Computed values

transition state of the gas-phase abstraction TiCpCl3 + SiH3 → TiCpCl2 + SiH3Cl, doublet path | ωB97X-D3(BJ) | absolute frequency of the imaginary mode: 303 cm^-1 | Ti–Si bond length (additional bond between the reactants): 4.04 Å | Ti-Si Mayer bond order (extra bond between the reactants): 0.13 | Hirshfeld group charge Q of the atoms originating from the first reactant: 0.03 e | N_α − N_β on the first reactant fragment: 0.26
transition state of the gas-phase abstraction Ni(acac)2 + OH → Ni(CH3C(O)CHC(CH2)O)(acac) + H2O, quartet path; acac: acetylacetonate | ωB97X-D3(BJ) | absolute frequency of the imaginary mode: 1029 cm^-1 | Ni–O bond length (additional bond between the reactants): 1.97 Å | Ni-O Mayer bond order (extra bond between the reactants): 0.58 | Hirshfeld group charge Q of the atoms originating from the first reactant: 0.24 e | N_α − N_β on the first reactant fragment: 2.93
transition state for the gas-phase protolysis reaction SiHCl3 + (CH3)2NNH2 → SiHCl2NHN(CH3)2 + HCl, singlet path | ωB97X-D3(BJ) | absolute frequency of the imaginary mode: 146 cm^-1 | Hirshfeld group charge Q of the atoms originating from the first reactant: -0.32 e
transition state of the gas-phase silylation Rh(EtCp)(chd) + SiH4 → Rh(SiH3)(chd) + EtCpH, singlet path, step 1 of 2; EtCpH: 1-ethylcyclopentadiene, chd: 1,3-cyclohexadiene | ωB97X-D3(BJ) | absolute frequency of the imaginary mode: 248 cm^-1 | Rh–H bond length (additional bond between the reactants): 1.72 Å | Rh-H Mayer bond order (extra bond between the reactants): 0.32 | Hirshfeld group charge Q of the atoms originating from the first reactant: 0.00 e
first-order saddle point on the gas-phase potential energy surface for TiCl4 + cyclo[CH2SiH2CH2SiH2] → Ti(CH2SiH2CH2SiH2Cl)Cl3, singlet path; second reactant: a molecular model of a carbosilane ring of two Si; surface modeled: a low-k organosilicate | ωB97X-D3(BJ) (remark: another of the model's groups binds in the highest saddle, which may lie too low) | absolute frequency of the imaginary mode: 250 cm^-1 | Ti–H bond length (additional bond between the reactants): 2.13 Å | Ti-H Mayer bond order (extra bond between the reactants): 0.14 | Ti–Si bond length (additional bond between the reactants): 2.99 Å | Ti-Si Mayer bond order (extra bond between the reactants): 0.14 | Hirshfeld group charge Q of the atoms originating from the first reactant: -0.10 e
transition state of the gas-phase reaction HfCpCl3 + HOSiH2OSiH2OH → Hf(OSiH2OSiH2OH)CpCl2 + HCl, singlet path; path: proton relay through the neighboring OH; second reactant: a molecular model of a pair of neighbouring silanols; surface modeled: silica | ωB97X-D3(BJ) | absolute frequency of the imaginary mode: 342 cm^-1 | Hirshfeld group charge Q of the atoms originating from the first reactant: 0.00 e
transition state of the gas-phase oxidative addition Ir(acac)(CO) + CH3OH → IrH(CH3O)(acac)(CO), singlet path; acac: acetylacetonate | ωB97X-D3(BJ) | absolute frequency of the imaginary mode: 1174 cm^-1 | Hirshfeld group charge Q of the atoms originating from the first reactant: 0.06 e
gas-phase oxidative-addition TS for Pt(CH3)2(CO) + NH3 → PtH(CH3)2(NH2)(CO), singlet path | ωB97X-D3(BJ) | absolute frequency of the imaginary mode: 594 cm^-1 | C–N bond length (additional bond between the reactants): 4.14 Å | C-N Mayer bond order (extra bond between the reactants): 0.12 | Hirshfeld group charge Q of the atoms originating from the first reactant: 0.14 e
transition state of the gas-phase silylation Cu(iPr-amd) + SiH4 → Cu(SiH3) + HiPr-amd, singlet path; HiPr-amd: N,N'-diisopropylacetamidine, iPr-amd: N,N'-diisopropylacetamidinate | ωB97X-D3(BJ) | absolute frequency of the imaginary mode: 1191 cm^-1 | Cu–H bond length (additional bond between the reactants): 1.64 Å | Cu-H Mayer bond order (extra bond between the reactants): 0.40 | Hirshfeld group charge Q of the atoms originating from the first reactant: 0.13 e
transition state for the gas-phase protolysis reaction Rh(CH2CHCH2)(CO)2 + N2H4 → Rh(NH2NH)(CO)2 + CH3CHCH2, singlet path | ωB97X-D3(BJ) | absolute frequency of the imaginary mode: 1100 cm^-1 | Hirshfeld group charge Q of the atoms originating from the first reactant: 0.02 e
transition state of the gas-phase ligand exchange AlH(CH3)2 + SiH3N(CH3)2 → AlH(N(CH3)2)(CH3) + SiH3CH3, singlet path | ωB97X-D3(BJ) | absolute frequency of the imaginary mode: 292 cm^-1 | Al–Si bond length (additional bond between the reactants): 2.76 Å | Al-Si Mayer bond order (extra bond between the reactants): 0.16 | Hirshfeld group charge Q of the atoms originating from the first reactant: 0.00 e
transition state for the protolysis reaction TiI4 + CH3CH(CH3)OH → Ti(CH3CH(CH3)O)I3 + HI in the gas phase, singlet path | ωB97X-D3(BJ) | absolute frequency of the imaginary mode: 957 cm^-1 | Hirshfeld group charge Q of the atoms originating from the first reactant: -0.10 e
transition state for the gas-phase protolysis reaction NbBr5 + HCOOH → Nb(HCOO)Br4 + HBr, singlet path | ωB97X-D3(BJ) | absolute frequency of the imaginary mode: 27 cm^-1 | Hirshfeld group charge Q of the atoms originating from the first reactant: 0.10 e
transition state of the gas-phase reaction HfCp2Cl2 + SiH(OSiH3)3 → HfHCp2Cl + SiCl(OSiH3)3, singlet path; second reactant: a molecular model of a hydride; surface modeled: silica | ωB97X-D3(BJ) | absolute frequency of the imaginary mode: 77 cm^-1 | Hirshfeld group charge Q of the atoms originating from the first reactant: 0.11 e
transition state of the gas-phase protolysis MoCp(CO)2(NO) + N2H4 → Mo(NH2NH)(CO)2(NO) + CpH, singlet path | ωB97X-D3(BJ) | absolute frequency of the imaginary mode: 1209 cm^-1 | Hirshfeld group charge Q of the atoms originating from the first reactant: -0.11 e
transition state of the gas-phase abstraction CuI + CH3 → Cu + CH3I, doublet path | ωB97X-D3(BJ) | absolute frequency of the imaginary mode: 291 cm^-1 | Cu–C bond length (additional bond between the reactants): 4.94 Å | Cu-C Mayer bond order (extra bond between the reactants): 0.13 | Hirshfeld group charge Q of the atoms originating from the first reactant: -0.01 e | N_α − N_β on the first reactant fragment: 0.45
transition state for the protolysis reaction TiCl4 + HN(CH3)2 → Ti(N(CH3)2)Cl3 + HCl in the gas phase, singlet path | ωB97X-D3(BJ) | absolute frequency of the imaginary mode: 566 cm^-1 | Hirshfeld group charge Q of the atoms originating from the first reactant: -0.19 e
saddle point of the gas-phase CH3CH2SH + SiH(NH2)3 → H2 + Si(NH2)3(SCH2CH3) reaction, singlet path; second reactant: a molecular model of a hydride on nitride; surface modeled: silicon nitride | ωB97X-D3(BJ) | absolute frequency of the imaginary mode: 976 cm^-1 | H–Si bond length (additional bond between the reactants): 1.82 Å | H-Si Mayer bond order (extra bond between the reactants): 0.19 | Hirshfeld group charge Q of the atoms originating from the first reactant: -0.11 e
transition state for the gas-phase ligand-exchange reaction RhCl3 + Zn(C2H5)2 → Rh(C2H5)Cl2 + Zn(C2H5)Cl, singlet path | ωB97X-D3(BJ) | absolute frequency of the imaginary mode: 74 cm^-1 | Rh–C bond length (additional bond between the reactants): 2.63 Å | Rh-C Mayer bond order (extra bond between the reactants): 0.24 | Rh–H bond length (additional bond between the reactants): 1.84 Å | Rh-H Mayer bond order (extra bond between the reactants): 0.18 | Hirshfeld group charge Q of the atoms originating from the first reactant: -0.12 e
the transition state of the gas-phase reaction CoCp(CO)2 + SiCl(OSiH3)3 → CoCl(CO)2 + Si(OSiH3)3(cyclo[CHCHCHCHCH]), triplet path; second reactant: a molecular model of a chloride; surface modeled: silica | ωB97X-D3(BJ) | absolute frequency of the imaginary mode: 88 cm^-1 | Co–Si bond length (additional bond between the reactants): 2.46 Å | Co-Si Mayer bond order (extra bond between the reactants): 0.37 | Hirshfeld group charge Q of the atoms originating from the first reactant: 0.36 e | N_α − N_β on the first reactant fragment: 2.00
transition state of the gas-phase silylation Co(acac)2 + SiH4 → Co(SiH3)(acac) + Hacac, quartet path; Hacac: acetylacetone (enol), acac: acetylacetonate | ωB97X-D3(BJ) | absolute frequency of the imaginary mode: 1214 cm^-1 | Co–H bond length (additional bond between the reactants): 1.85 Å | Co-H Mayer bond order (extra bond between the reactants): 0.19 | Hirshfeld group charge Q of the atoms originating from the first reactant: 0.06 e | N_α − N_β on the first reactant fragment: 2.91
transition state for the gas-phase protolysis reaction SiH2Cl2 + (CH3)3CNH2 → SiH2ClNHC(CH3)3 + HCl, singlet path | ωB97X-D3(BJ) | absolute frequency of the imaginary mode: 190 cm^-1 | Hirshfeld group charge Q of the atoms originating from the first reactant: -0.27 e
transition state of the gas-phase silylation Ni(CH2CHCH2)Cp + SiH4 → Ni(CH2CHCH2)(SiH3) + CpH, singlet path | ωB97X-D3(BJ) | absolute frequency of the imaginary mode: 1102 cm^-1 | Ni–H bond length (additional bond between the reactants): 1.62 Å | Ni-H Mayer bond order (extra bond between the reactants): 0.33 | C–Si bond length (additional bond between the reactants): 2.66 Å | C-Si Mayer bond order (extra bond between the reactants): 0.23 | Hirshfeld group charge Q of the atoms originating from the first reactant: 0.05 e
the transition state of the gas-phase reaction CoCp(CO) + Si(OH)(OSiH3)3 → CoH(OSi(OSiH3)3)Cp(CO), singlet path; second reactant: a molecular model of a lone silanol; surface modeled: silica | ωB97X-D3(BJ) | absolute frequency of the imaginary mode: 1247 cm^-1 | Hirshfeld group charge Q of the atoms originating from the first reactant: 0.22 e
first-order saddle point on the gas-phase potential energy surface for CH3C(O)OH + cyclo[NHSiH2NHSiH2] → CH3C(O)OSiH2NHSiH2NH2, singlet path; second reactant: a molecular model of a silazane ring of two Si; surface modeled: silicon nitride | ωB97X-D3(BJ) | absolute frequency of the imaginary mode: 872 cm^-1 | Hirshfeld group charge Q of the atoms originating from the first reactant: -0.03 e
transition state for the gas-phase ligand-exchange reaction HfF4 + Al(C2H5)3 → Hf(C2H5)F3 + Al(C2H5)2F, singlet path, step 2 of 2 | ωB97X-D3(BJ) | absolute frequency of the imaginary mode: 39 cm^-1 | Hirshfeld group charge Q of the atoms originating from the first reactant: -0.23 e
first-order saddle point along the gas-phase abstraction path from BBr3 + SiCl3 to BBr2 + SiBrCl3, doublet path | ωB97X-D3(BJ) | absolute frequency of the imaginary mode: 150 cm^-1 | B–Si bond length (additional bond between the reactants): 2.59 Å | B-Si Mayer bond order (extra bond between the reactants): 0.30 | Hirshfeld group charge Q of the atoms originating from the first reactant: -0.01 e | N_α − N_β on the first reactant fragment: 0.78
transition state of the gas-phase abstraction Ru(cymene)(tmm) + H → Ru(cyclo[C(CH(CH2)(CH3))CHCHC(CH3)CHCH])(tmm) + H2, doublet path; cymene: p-cymene, tmm: trimethylenemethane | ωB97X-D3(BJ) | absolute frequency of the imaginary mode: 1368 cm^-1 | Hirshfeld group charge Q of the atoms originating from the first reactant: 0.04 e | N_α − N_β on the first reactant fragment: 0.62
transition state of the gas-phase protolysis Ir(acac)(CO)2 + CH3OH → Ir(CH3O)(CO)2 + Hacac, singlet path; Hacac: acetylacetone (enol), acac: acetylacetonate | ωB97X-D3(BJ) | absolute frequency of the imaginary mode: 115 cm^-1 | Ir–H bond length (additional bond between the reactants): 2.24 Å | Ir-H Mayer bond order (extra bond between the reactants): 0.16 | Hirshfeld group charge Q of the atoms originating from the first reactant: 0.14 e
the transition state of the gas-phase reaction Mo(cyclo[CH2CHCHCHCHCHCH])(CO)2 + Si(OH)(NH2)3 → MoH(cyclo[CH2CHCHCHCHCHCH])(OSi(NH2)3)(CO)2, singlet path; second reactant: a molecular model of a silanol on nitride; surface modeled: silicon nitride | ωB97X-D3(BJ) | absolute frequency of the imaginary mode: 1073 cm^-1 | Hirshfeld group charge Q of the atoms originating from the first reactant: 0.23 e
transition state of the gas-phase ligand exchange Mo(CH2CHCH2)Cp(CO)2 + Si2H6 → MoHCp(CO)2 + CH2CHCH2SiH2SiH3, singlet path | ωB97X-D3(BJ) | absolute frequency of the imaginary mode: 294 cm^-1 | Mo–Si bond length (additional bond between the reactants): 2.89 Å | Mo-Si Mayer bond order (extra bond between the reactants): 0.36 | Hirshfeld group charge Q of the atoms originating from the first reactant: 0.23 e
gas-phase oxidative-addition TS for RhCl(CO) + HI → RhHClI(CO), triplet path | ωB97X-D3(BJ) | absolute frequency of the imaginary mode: 101 cm^-1 | Hirshfeld group charge Q of the atoms originating from the first reactant: -0.10 e | N_α − N_β on the first reactant fragment: 1.89